First-principles data

Formula & Space group & Case & Functional & Remark & Result & measured \\
\hline
HfTiSe2Te2 & P2/m, #10 & uniaxial strain ε = +1% along [010] & r²SCAN+D3(BJ) & - & DOS near E_F (about ±0.2 eV) 0.213 states/eV per atom; strain energy E_s 0.338 meV per atom; σ (uniaxial, tension positive) 0.606 GPa & - \\
MoZnAl2 & I4/mmm, #139 & - & r2SCAN & - & DOS near E_F (about ±0.2 eV) 0.072 states/eV per atom; direction-averaged Drude plasma frequency 2.021 eV; intraband plasma energy for polarisation parallel to the basal plane 2.037 eV; product of resistivity and electron mean free path, averaged over directions 70.61 10⁻¹⁶ Ω m²; bulk resistivity × MFP, basal plane 68.13 10⁻¹⁶ Ω m²; ρλ along the c-axis 76.15 10⁻¹⁶ Ω m² & - \\
Hf2TiSi6 & C222, #21 & - & HSE06 & - & DOS near E_F (about ±0.2 eV) 0.308 states/eV per atom & - \\
SrPtSn2Si & I4mm, #107 & - & rev-vdW-DF2 & - & DOS near E_F (about ±0.2 eV) 0.291 states/eV per atom & - \\
Sr2GaO4 & I4/mmm, #139 & at the lattice parameters of Sr2AlO4 & r2SCAN & doubtful: the average over energy may be far from the value at the Fermi level itself, and can even change the other way & DOS near E_F (about ±0.2 eV) 1.355 states/eV per atom & - \\
TaWIr6 & P4/mmm, #123 & - & mBEEF & - & DOS near E_F (about ±0.2 eV) 0.380 states/eV per atom & - \\
Sc2ZrSe4 & Cmmm & - & LDA & - & DOS near E_F (about ±0.2 eV) 0.504 states/eV per atom & - \\
Pd3In2Ge & P6/mmm & - & HSE06 & - & DOS near E_F (about ±0.2 eV) 0.406 states/eV per atom & - \\
MgNbGa2 & P4/mmm & on the lattice of MgZrGa2 & LAK & - & DOS near E_F (about ±0.2 eV) 0.480 states/eV per atom; average band velocity magnitude at E_F 5.855 10⁵ m/s & - \\
ZrRhNiCu & Pmmm, #47 & uniaxial strain ε = +3% along [001] & r2SCAN & - & DOS near E_F (about ±0.2 eV) 0.212 states/eV per atom; average band velocity magnitude at E_F 3.724 10⁵ m/s; strain energy E_s 6.600 meV per atom; σ (uniaxial, tension positive) 5.281 GPa & - \\
NbW3 & P4/mmm & - & WC & - & DOS near E_F (about ±0.2 eV) 0.390 states/eV per atom; average band velocity magnitude at E_F 7.806 10⁵ m/s & - \\
SrAg2Au2 & I4/mmm, #139 & - & PBEsol+D3 & - & DOS near E_F (about ±0.2 eV) 0.398 states/eV per atom & - \\
ZrTa2Nb2 & C2/m, #12 & - & PBEsol & - & DOS near E_F (about ±0.2 eV) 1.547 states/eV per atom; polycrystalline shear modulus in the Voigt-Reuss-Hill approximation 39.60 GPa; polycrystalline Young's modulus (Hill) 110.0 GPa; Poisson's ratio (Voigt–Reuss–Hill average) 0.388; polycrystalline longitudinal sound velocity 4.331 km/s; transverse acoustic velocity v_T in polycrystalline form 1.850 km/s & - \\
BaPt2Ni & R-3m, #166 & at the lattice parameters of BaIr2Ni & r2SCAN & - & DOS near E_F (about ±0.2 eV) 0.745 states/eV per atom; average band velocity magnitude at E_F 4.874 10⁵ m/s; direction-averaged Drude plasma frequency 5.295 eV; intraband plasma energy for polarisation parallel to the basal plane 6.350 eV; unscreened plasma frequency along c 1.864 eV; product of resistivity and electron mean free path, averaged over directions 10.59 10⁻¹⁶ Ω m² & - \\
Ti3MnFe2 & P4/mmm, #123 & - & PBEsol & - & DOS near E_F (about ±0.2 eV) 0.591 states/eV per atom; spin polarisation near the Fermi level -30.96 %; polycrystalline shear modulus in the Voigt-Reuss-Hill approximation 89.01 GPa; polycrystalline Young's modulus (Hill) 232.9 GPa; elastic stiffness c11 377.8 GPa; elastic stiffness c12 117.9 GPa & - \\
SrPt2ZnIn & I-4m2, #119 & - & HSE06 & - & DOS near E_F (about ±0.2 eV) 0.341 states/eV per atom & - \\
SrPt3Tl2 & P6/mmm, #191 & - & optB88-vdW & - & DOS near E_F (about ±0.2 eV) 0.301 states/eV per atom & - \\
Ca4AuGa & P4/mmm, #123 & - & r2SCAN & - & DOS near E_F (about ±0.2 eV) 0.659 states/eV per atom; direction-averaged Drude plasma frequency 4.088 eV; intraband plasma energy for polarisation parallel to the basal plane 4.165 eV; unscreened plasma frequency along c 3.929 eV; product of resistivity and electron mean free path, averaged over directions 18.67 10⁻¹⁶ Ω m²; bulk resistivity × MFP, basal plane 18.39 10⁻¹⁶ Ω m² & - \\
ScInBiO2 & I4mm & -1.2% biaxial strain in the (001) plane & revTPSS & - & DOS near E_F (about ±0.2 eV) 0.201 states/eV per atom & - \\
Mn2Fe2HfZrSi4 & C222 & - & r2SCAN & - & DOS near E_F (about ±0.2 eV) 0.407 states/eV per atom; spin polarisation near the Fermi level 25.74 %; largest single-site spin moment (m_max) 2.821 μ_B & - \\
Ga4N3As & P3m1, #156 & +1.5% equibiaxial strain in (10-10) & MS-PBEl & - & DOS near E_F (about ±0.2 eV) 0.100 states/eV per atom & - \\
FeNi3 & I4/mmm, #139 & - & LDA & - & DOS near E_F (about ±0.2 eV) 1.059 states/eV per atom; average band velocity magnitude at E_F 2.277 10⁵ m/s; spin polarisation near the Fermi level -64.97 %; largest single-site spin moment (m_max) 2.671 μ_B & FeNi3 (phase not stated): ordered moment = 2.97 μB (for Fe, ordered alloy, order about 0.9 assumed, neutron diffraction) \\
Ag5Sn & P-62m, #189 & - & TM & - & DOS near E_F (about ±0.2 eV) 0.323 states/eV per atom & - \\
InCu2Sb & Pmmm, #47 & - & r2SCAN & - & DOS near E_F (about ±0.2 eV) 0.362 states/eV per atom; average band velocity magnitude at E_F 10.76 10⁵ m/s & - \\